Computed values

Q: What does harmonic transition-state theory on optB88-vdW//rev-vdW-DF2 give for the reaction CCHCHCHCO* → CHCHCHC* + CO* on Rh(100) (remark: the same calculation in rev-vdW-DF2 missed its lab check on barriers)?
A: The log10 of the forward rate constant in s⁻¹ (200 °C) is 9.7, the log10 of the forward rate constant in s⁻¹ (300 °C) is 10.4, the log10 of the forward rate constant in s⁻¹ (400 °C) is 10.9 and the log10 of the backward rate constant in s⁻¹ (300 °C, per site at unit coverages) is 2.7.

Task: estimate the harmonic transition-state theory on rev-vdW-DF2 result for the reaction Ir(MeCp)(cod)* → Ir(MeCp)* + cod* on Ir(211) precovered with 7.7 CO per nm² (1.82 nm² cell, cod: 1,5-cyclooctadiene) (remark: this method missed its lab check on clean surfaces' barriers; a lower path may have been missed; DFT didn't follow the whole path; may be too fast, as any rise to the separated fragments isn't counted).
Answer: log10 of the forward rate constant in s⁻¹ (200 °C) -3.3, log10 of the forward rate constant in s⁻¹ (300 °C) -0.5, log10 of the forward rate constant in s⁻¹ (400 °C) 1.4 and log10 of the reaction probability per collision from the gas (300 °C, if the layer doesn't block it) -7.7

Q: What does harmonic transition-state theory on optB88-vdW//rev-vdW-DF2 give for the breakup of surface-bound HCOOH into adsorbed HCO and OH fragments on the (0001) face of ruthenium already carrying 4.9 C$_{2}$H$_{5}$ per square nanometer (in-plane cell area 1.02 nm²) (remark: the same calculation in rev-vdW-DF2 missed its lab check on clean surfaces' barriers; the layer has a lower arrangement that the search missed; the search may have missed a lower arrangement of the layer)?
A: The log10 of the forward rate constant in s⁻¹ (200 °C) is 9.6, the log10 of the forward rate constant in s⁻¹ (300 °C) is 10.1, the log10 of the forward rate constant in s⁻¹ (400 °C) is 10.4 and the log10 of the backward rate constant in s⁻¹ (300 °C, per site at unit coverages) is 7.0.